Computed values

Within transition-state theory on optB88-vdW//r2SCAN+rVV10 (no better than guessing on published processes), the initial uptake of (cyclopentadienyl)trimethoxohafnium with no inhibitor on amorphous WO3 with 4.1 OH per nm² (a model of tungsten's native oxide) versus amorphous SiO2 with 4.1 OH per nm² (precursor at 10 Pa) (remark: r2SCAN+rVV10 missed its lab check on sticking probabilities; first steps on ideal surfaces, not a film's selectivity; one patch of a glass that a learned potential made; the slab has a lower form; this approach missed its lab check on selectivity; uptake on oxidised W may be too high) is found to have a log10(rate on oxidised W / rate on SiO₂) at 150 °C of 0.0, a log10(rate on oxidised W / rate on SiO₂) at 250 °C of 0.0 and a log10(rate on oxidised W / rate on SiO₂) at 350 °C of 0.1.